DFT (PBEsol) gives the neutral point defect Nb_Mo in TiNb2MoN4 [P-3m1, No. 164] (32-atom simulation cell) a near-Fermi-level density of states (DOS, window half-width ≈ 0.4 eV) of 0.390 states/eV per atom.

DFT (PBEsol) gives the neutral point defect Bi_Pd in Pd3Bi2S2 [R-3m, No. 166] (28-atom simulation cell) a near-Fermi-level density of states (DOS, window half-width ≈ 0.4 eV) of 0.450 states/eV per atom.

DFT-LDA predicts that InGaSe2 [P2/m] has a near-Fermi-level density of states (DOS, window half-width ≈ 0.4 eV) of 0.383 states/eV per atom.

DFT (PBE) predicts that the point defect W_Ru in ruthenia [P4_2/mnm, No. 136] (substituted fraction x = 1/8) has a near-Fermi-level density of states (DOS, window half-width ≈ 0.4 eV) of 0.644 states/eV per atom.

DFT (PBE) gives the neutral point defect V_C (site 2 of 2) in Ta6C2N [P312, No. 149] (27-atom simulation cell) a near-Fermi-level density of states (DOS, window half-width ≈ 0.4 eV) of 0.371 states/eV per atom.

DFT (PBEsol) predicts that Sb substituting for Nb in NbVN2 [Pmm2] (12.5% Sb) (remark: doubtful: the average over energy may be far from the value at the Fermi level itself, and can even change the other way) has a near-Fermi-level density of states (DOS, window half-width ≈ 0.4 eV) of 0.171 states/eV per atom.

DFT-LDA predicts that the point defect Al_Sn (site 3 of 3) in CuSn3O4 [P4mm, No. 99] (16.7% Al-doped) has a near-Fermi-level density of states (DOS, window half-width ≈ 0.4 eV) of 0.097 states/eV per atom.

optB88-vdW predicts that Na2H [P-3m1, No. 164] has a near-Fermi-level density of states (DOS, window half-width ≈ 0.4 eV) of 0.183 states/eV per atom.

r2SCAN meta-GGA predicts that the neutral point defect V_B in NaPt3B [P6/mmm, No. 191] (30-atom simulation cell) has a near-Fermi-level density of states (DOS, window half-width ≈ 0.4 eV) of 0.333 states/eV per atom.

DFT (PBEsol) predicts that the neutral point defect V_H in delta-titanium(II) hydride (48-atom simulation cell) has a near-Fermi-level density of states (DOS, window half-width ≈ 0.4 eV) of 0.467 states/eV per atom.

DFT (PBEsol) predicts that MgAl3 [Cmmm] has a near-Fermi-level density of states (DOS, window half-width ≈ 0.4 eV) of 0.355 states/eV per atom.

MS2 gives TaWMo2P4 [Amm2, No. 38] a near-Fermi-level density of states (DOS, window half-width ≈ 0.4 eV) of 0.439 states/eV per atom.

DFT (PBE) gives the point defect Bi_Si in MoSiC2 [R3m, No. 160] (substituted fraction x = 1/7) (remark: doubtful: the average over energy may be far from the value at the Fermi level itself, and can even change the other way) a near-Fermi-level density of states (DOS, window half-width ≈ 0.4 eV) of 0.491 states/eV per atom.

PBE+D3(BJ) gives TiPt2Se6 [P-3m1, No. 164] a near-Fermi-level density of states (DOS, window half-width ≈ 0.4 eV) of 0.296 states/eV per atom.

LAK predicts that vanadium substituting for molybdenum (site 2 of 2) in TiMoN2 [P3m1, No. 156] (substituted fraction x = 1/8) has a near-Fermi-level density of states (DOS, window half-width ≈ 0.4 eV) of 0.505 states/eV per atom.

DFT (PBEsol) predicts that the neutral point defect C_i in orthorhombic platinum monosilicide [Pnma, No. 62] (32-atom simulation cell) has a near-Fermi-level density of states (DOS, window half-width ≈ 0.4 eV) of 0.269 states/eV per atom.

r2SCAN+rVV10 predicts that a neutral Sc vacancy in LiCoSc2 [Fm-3m] (32-atom cell) has a near-Fermi-level density of states (DOS, window half-width ≈ 0.4 eV) of 0.724 states/eV per atom.

r2SCAN meta-GGA predicts that silver tin diselenide [R-3m, No. 166] has a near-Fermi-level density of states (DOS, window half-width ≈ 0.4 eV) of 0.256 states/eV per atom.

r2SCAN meta-GGA predicts that the neutral point defect Re_i in MoReS2Te2 [Imm2, No. 44] (24-atom simulation cell) has a near-Fermi-level density of states (DOS, window half-width ≈ 0.4 eV) of 0.345 states/eV per atom.

rev-vdW-DF2 predicts that the neutral point defect Ti_Mo in TiMoS2Te2 [P3m1, No. 156] (24-atom simulation cell) has a near-Fermi-level density of states (DOS, window half-width ≈ 0.4 eV) of 0.655 states/eV per atom.

DFT (PBE) predicts that the neutral point defect C_i in γ-pentatantalum trisilicide (32-atom simulation cell) has a near-Fermi-level density of states (DOS, window half-width ≈ 0.4 eV) of 0.462 states/eV per atom.

PW91 predicts that the neutral point defect V_Mo (site 2 of 2) in WMo3C4 [Pmm2, No. 25] (32-atom simulation cell) has a near-Fermi-level density of states (DOS, window half-width ≈ 0.4 eV) of 0.326 states/eV per atom.

DFT (PBEsol) gives the point defect Cd_Ni in nickel (substituted fraction x = 1/27) a near-Fermi-level density of states (DOS, window half-width ≈ 0.4 eV) of 1.493 states/eV per atom, a degree of spin polarisation around E_F of -65.49 %, a net magnetic moment of the simulation cell (spin only) of 15.87 Bohr magnetons and a highest spin moment of any atom of 0.691 Bohr magnetons.

DFT (PBEsol) gives the point defect S_Sb in In2PSb [R3m, No. 160] (substituted fraction x = 1/7) a near-Fermi-level density of states (DOS, window half-width ≈ 0.4 eV) of 0.122 states/eV per atom.

RPBE predicts that the point defect Ni_Mg in MgIrAl2 [Fm-3m, No. 225] (substituted fraction x = 1/8) has a near-Fermi-level density of states (DOS, window half-width ≈ 0.4 eV) of 0.313 states/eV per atom.

LAK gives a neutral Ti vacancy in ZrTi3N4 [Pm-3m] (32-atom cell) a near-Fermi-level density of states (DOS, window half-width ≈ 0.4 eV) of 0.397 states/eV per atom.

DFT-LDA predicts that CoNi4Si5 [Cmmm, No. 65] has a near-Fermi-level density of states (DOS, window half-width ≈ 0.4 eV) of 0.358 states/eV per atom.

DFT (PBEsol) predicts that Ge7C [C2/m, No. 12] has a near-Fermi-level density of states (DOS, window half-width ≈ 0.4 eV) of 0.123 states/eV per atom.

DFT (PBE) gives a freestanding sheet of Ge4Te3SSe4 a near-Fermi-level density of states (DOS, window half-width ≈ 0.4 eV) of 0.406 states/eV per atom.

r2SCAN meta-GGA gives the point defect Nb_Mo (site 2 of 2) in molybdenum mononitride [P6_3/mmc, No. 194] (substituted fraction x = 1/16) a near-Fermi-level density of states (DOS, window half-width ≈ 0.4 eV) of 0.397 states/eV per atom.

r2SCAN+SOC gives SnGe9 [R3m, No. 160] a near-Fermi-level density of states (DOS, window half-width ≈ 0.4 eV) of 0.046 states/eV per atom.

optB88-vdW gives Nb3W3C5 [Cm, No. 8] a near-Fermi-level density of states (DOS, window half-width ≈ 0.4 eV) of 0.432 states/eV per atom.